Calculated properties

When an O atom (bonded to 1 In and 2 Ga; 2.55 Å from the defect) at an O vacancy holding two H (charge 0; as two H on metals; the missing O was bonded to 3 In and 1 Zn; nearest metals Zn at 1.9 Å, In at 2.2 Å, In at 2.2 Å, In at 2.3 Å and Ga at 3.1 Å) in a-InGaZnO₄ cooled at a rate of 3 × 10¹² K/s is calculated with r²SCAN (remark: not checked against measurements; a learned potential made the glass; with the core hole its sign may differ), the ΔEB(O 1s, initial state) with respect to the pristine-film O average is -0.38 eV and the initial-state ΔBE(O 1s) vs. the same atom without the defect is 0.02 eV.